Within WC, a neutral V<sub>Te</sub> center (next to 2 Cd, 1 Hg and 1 Zn) in Cd<sub>3</sub>HgZn<sub>2</sub>Te<sub>6</sub> (No. 6) (24-atom cell, from the pure elements) (remark: doubtful: it includes the strain energy of another functional's geometry) is found to have an energy of formation of 2.05 eV.

Within DFT-PBEsol, a Cl<sub>I</sub> center (3-fold site) in Rb<sub>2</sub>NbBr<sub>2</sub>I<sub>4</sub> (No. 12) (1 in 16) is found to have a DOS within ~0.4 eV of E<sub>F</sub> of 0.739 states/eV per atom.

Within HSEsol, a sheet of ZrReSe4 is found to have a WF of 5.58 eV.

Within MACE-MPA-0 (machine-learned potential), Hf<sub>6</sub>AuAs<sub>2</sub> (No. 189) is found to have a bulk modulus B of 146 GPa.

Within DFT-HSE06, CoRuCu<sub>16</sub> (No. 12) (remark: doubtful) is found to have a heat of formation of 0.07 eV per atom.

Within DFT-PBEsol, the (10-10) EuHgPb surface (No. 186) (17.2 Å film) is found to have a max. atomic spin moment m<sub>s</sub> of 6.934 Bohr magnetons.

Within HISS, BaVSnF<sub>6</sub> (No. 1) is found to have a theoretical largest energy gap near the Fermi level of 3.453 eV, a theoretical energy gap between occupied and unoccupied states of 3.453 eV and a max. atomic spin moment m<sub>s</sub> of 2.376 Bohr magnetons.

Within DFT-PBEsol, the (11-20) surface of GdTlSe2 (R-3m) (6.2 Å film) is found to have a surface energy of 0.71 J/m^2.

Within HSEsol, the (100) surface of Zr4N3 (I4/mmm) (6.8 Å film) is found to have a WF of 2.53 eV.

Within vdW-DF3-opt2, a sheet of Hf2SeTe3 (Pm) (2 layers) is found to have a DOS within ~0.2 eV of E<sub>F</sub> of 0.181 states/eV per atom.

The (001) face of spodumene (LiAlSi<sub>2</sub>O<sub>6</sub>) (9.8 Å film) was studied in HISS, where its theoretical bandgap equals 6.04 eV.

ordered CdSe<sub>0.5</sub>Te<sub>0.5</sub> (No. 129) was studied in PBEsol+D3(BJ), where its DOS within ~0.2 eV of E<sub>F</sub> equals 0.368 states/eV per atom.

the (100) YAu<sub>2</sub>Al<sub>2</sub> surface (No. 139) (4.1 Å film) was studied in DFT-PBEsol, where its WF equals 4.52 eV.

Mg<sub>2</sub>GeSiAs<sub>4</sub> (No. 82) was studied in DFT-PBEsol (remark: doubtful), where its electron band mass equals 0.11 m0.

Within DFT (LDA), a neutral In vacancy in Hf5In (P4/mmm) (24-atom cell, In-rich) (remark: doubtful: it includes the strain energy of another functional's geometry) is found to have an energy of formation of 2.86 eV.

Within DFT-r2SCAN, the (10-10) ThIrAl surface (No. 189) (12.3 Å film) is found to have a DOS within ~0.2 eV of E<sub>F</sub> of 0.682 states/eV per atom.